Calculated properties

Re$_4$Al$_{11}$ in P$\bar{1}$ | DFT-LDA | density of states within about 0.4 eV of the Fermi level 0.219 states/eV per atom
LaAu$_2$ZnGa in I$\bar{4}$m2 | DFT (PBEsol) | lowest optical phonon at the zone centre (negative if imaginary) 40.05 cm⁻¹
CaMg$_2$Cu$_2$ in Cmc2$_1$, (010) surface, 9.0 Å thick layer | HSE06 hybrid DFT (remark: doubtful) | density of states within about 0.2 eV of the Fermi level 0.440 states/eV per atom
BiS2 in C2/m, Te substituting for Bi (site 1 of 2), 1 in 12 | MS-B86bl (remark: doubtful: it includes the strain energy of another functional's geometry) | substitution energy 1.8 eV
beta-MoGe2 in I4/mmm, Nb substituting for Mo, 1 in 9 | r2SCAN+rVV10 | substitution energy -0.4 eV
Pt$_5$B$_2$ in C2/c | DFT (PBEsol) | lowest optical phonon at the zone centre (negative if imaginary) 54.15 cm⁻¹
Sr$_4$RuGaO$_8$ in Cmmm | rMS-RPBEl (remark: not the ground state) | largest spin moment on one atom 1.947 μB
Cu2Ag3Al4 in Fmm2 | PET-OMat-S (machine-learned potential) | bulk modulus 96 GPa
RbCuCl$_3$ in I4/mmm, (100) surface, 10.2 Å thick layer | HISS | ionization potential 7.0 eV
K$_4$CuAgSb$_2$ in C2/m | HSE06 hybrid DFT | bulk modulus 18 GPa
NbWSi3C5 in P3m1, neutral C vacancy (site 4 of 5), 40-atom cell | DFT (PBEsol) | density of states within about 0.4 eV of the Fermi level 0.256 states/eV per atom
Nb$_3$WMo$_2$, (001)-oriented film, around 14 Å thick, {110} surface in the parent cubic setting, substitutional Si on the outermost Mo sites | DFT (PBEsol) | work function 4.4 eV
HfZr$_2$Cr$_2$N$_5$ in C2/m | r2SCAN meta-GGA | density of states within about 0.4 eV of the Fermi level 0.310 states/eV per atom | spin polarisation near the Fermi level 18.89 % | largest spin moment on one atom 2.735 μB
Ti5Zn2Al in I4/mmm, V substituting for Ti (next to 4 Al and 8 Ti), 1 in 20 | r2SCAN meta-GGA | substitution energy 0.3 eV
MnPt$_2$Cu$_6$ in C2/m, (001) surface, 11.1 Å thick layer | DFT (PBEsol) (remark: not the ground state) | work function 5.0 eV
RuSbP in Pmn2$_1$, (010) surface, 11.1 Å thick layer | r2SCAN meta-GGA (remark: doubtful: it includes the strain energy of another functional's geometry) | surface energy 1.7 J/m2
Rh$_2$Pt$_3$ in I4/mmm, neutral platinum-on-rhodium antisite defect, 45 atoms per supercell | DFT (PBEsol) | density of states within about 0.4 eV of the Fermi level 1.558 states/eV per atom
Pd$_2$AgCu$_3$ in P4/mmm, (101) surface, 8.5 Å thick layer | DFT (PBEsol) | work function 4.6 eV
Y2Pd5Cu5 in Pmmm, Cd substituting for Pd (next to 4 Cu, 5 Pd and 3 Y), 1 in 10 | HSE06 hybrid DFT | substitution energy 1.0 eV
ordered WS$_{1.5}$Te$_{0.5}$ in C2/m, nanosheet, 4L | rVV10 | electron affinity 3.7 eV
wurtzite-stannite CZGS | MN12-SX | calculated widest gap near the Fermi level 1.577 eV | calculated gap between filled and empty levels 1.577 eV [experiment: band gap = 2.1 eV (orthorhombic)]
ordered AgAlS$_{0.5}$Te$_{1.5}$ in C2, substitutional phosphorus impurity at the sulfur site, 1 out of 6 | DFT (PBEsol) | substitution energy 1.6 eV
ordered In$_{0.5}$Ga$_{0.5}$As$_{0.5}$Sb$_{0.5}$ in Cm, (010) surface, 8.6 Å thick layer | DFT (PBEsol) | surface energy 0.5 J/m2
AuAlS$_2$ in P4$_2$/m, neutral missing aluminum atom, 32 atoms per supercell | mTASK | calculated widest gap near the Fermi level 3.584 eV | calculated gap between filled and empty levels 0.438 eV
Rh2AsBi in P21/c, (100) surface, 7.6 Å film | r2SCAN+SOC | density of states within about 0.2 eV of the Fermi level 0.612 states/eV per atom
Sb$_3$Te$_2$Se$_2$ in C2/m | DFT (PBEsol) | bulk modulus 34 GPa
Zr$_5$TaRu$_8$AlGa in P2/m | DFT (PBEsol) | calculated band gap 0.0 eV
alpha-Rb$_2$Te, (010) surface, 5.5 Å thick layer | optB88-vdW | ionization potential 2.8 eV [experiment: Rb2Te (phase not stated): ionisation energy = 3.7 eV (photoemission threshold)]
Cu$_8$P in I4/mmm | SevenNet-0 (machine-learned potential) (remark: without LO-TO splitting) | highest zone-center phonon 197 cm-1
MgAgBi in P4/nmm, (001) surface, 13.7 Å thick layer | DFT (PBEsol) | surface energy 0.3 J/m2
AuAlSeS in Cm | r2SCAN meta-GGA (remark: doubtful) | electron effective mass 0.32 m_e
FeIr3 in Pm-3m | TASK | density of states within about 0.4 eV of the Fermi level 0.783 states/eV per atom | spin polarisation near the Fermi level 16.33 % | largest spin moment on one atom 3.468 μB